1. tetragonal Sc4PTe4 in I4/m, tetragonal: PET-OMat-S (machine-learned potential) bulk modulus K 48 GPa
2. hexagonal barium palladium phosphide (BaPdP) in P63/mmc, hexagonal: DFT-PBEsol bulk modulus K 77 GPa
3. tetragonal magnesium scandium aluminum telluride (MgScAlTe4) in I-4, tetragonal: DFT-PBEsol bulk modulus K 24 GPa
4. orthorhombic iron manganese silicide (FeMn2Si2) in Immm, orthorhombic: DFT (r2SCAN) bulk modulus K 138 GPa
5. cubic intermetallic YScZnIn in P-43m, cubic: PET-MAD-S 1.6 (machine-learned potential) bulk modulus K 65 GPa
6. hexagonal CdS: PET-OMat-S (machine-learned potential) bulk modulus K 53 GPa; vs measured: bulk modulus = 59 GPa
7. monoclinic chromium tantalum molybdenum carbide (Cr2TaMoC4) in P2/m, monoclinic: MACE-MPA-0 (machine-learned potential) bulk modulus K 284 GPa
8. ZnGaSbS in R3m: PET-OMat-S (machine-learned potential) bulk modulus K 49 GPa
9. cubic intermetallic PaRu2In in Fm-3m, cubic: DFT (r2SCAN) bulk modulus K 183 GPa
10. tetragonal BaPdSiGe2 in I4mm, tetragonal: PET-OMAD-S (machine-learned potential) bulk modulus K 77 GPa
11. Cs2LiBiCl6 in Fm-3m: PET-OMAD-S (machine-learned potential) bulk modulus K 22 GPa
12. CsCdCl2Br in P4/mmm: DFT (LDA) bulk modulus K 41 GPa
13. BaSrMgGa2Sb4 in Cm: SevenNet-l3i5 (machine-learned potential) (remark: doubtful: it relaxed to a cell whose proportions differ from the given one's by over 8%) bulk modulus K 30 GPa
14. hexagonal NaAlAsH in P63mc, hexagonal: DFT (r2SCAN) bulk modulus K 40 GPa
15. orthorhombic Na6O2ClBr in Cmmm, orthorhombic: DFT-PBEsol bulk modulus K 35 GPa
16. monoclinic potassium selenide (K2Se5) in C2/m, monoclinic: DFT (LDA) bulk modulus K 30 GPa
17. trigonal Ga5InP4Sb2 in P3m1, trigonal: PET-OMAD-S (machine-learned potential) bulk modulus K 64 GPa
18. trigonal yttrium hafnium nitride (Y2Hf3N4) in P-3m1, trigonal: PET-OMat-S (machine-learned potential) bulk modulus K 178 GPa
19. MgScIn6 in P4/mmm: DFT-PBEsol bulk modulus K 54 GPa
20. monoclinic Li2BaGeSTeSe2 in Cm, monoclinic: MACE-MPA-0 (machine-learned potential) bulk modulus K 28 GPa
21. orthorhombic zirconium selenide (Zr3Se) in Cmcm, orthorhombic, on the lattice of Ti3Se: MACE-MPA-0 (machine-learned potential) bulk modulus K 333 GPa
22. cubic chromium iron silicide (CrFeSi2) in Fm-3m, cubic: PET-OMat-S (machine-learned potential) bulk modulus K 186 GPa
23. orthorhombic Al6AsSb5 in Pmm2, orthorhombic: PET-OMat-S (machine-learned potential) bulk modulus K 51 GPa
24. tetragonal Ti2Fe2Rh2SiAl in P-4m2, tetragonal: PET-OMat-S (machine-learned potential) bulk modulus K 208 GPa